- RbZn(HSeO₃)₂Br (P2/c, #13), calculated at 300 K: r²SCAN 50% quantile of the κL-weighted phonon frequency distribution 36 cm^-1, 90% quantile of the κL-weighted phonon frequency distribution 145 cm^-1
- NiSiF₆ (R3̄, #148), calculated at 600 K: r²SCAN+U 50% quantile of the κL-weighted phonon frequency distribution 72 cm^-1, 90% quantile of the κL-weighted phonon frequency distribution 179 cm^-1
- Dy3CuGeS7 (P63), at 600 K: r²SCAN 50% quantile of the κL-weighted phonon frequency distribution 36 cm^-1, 90% quantile of the κL-weighted phonon frequency distribution 74 cm^-1
- Mg₂AlO₂(BO₃) (Pbam, #55), calculated at 300 K: r²SCAN 50% quantile of the κL-weighted phonon frequency distribution 145 cm^-1, 90% quantile of the κL-weighted phonon frequency distribution 314 cm^-1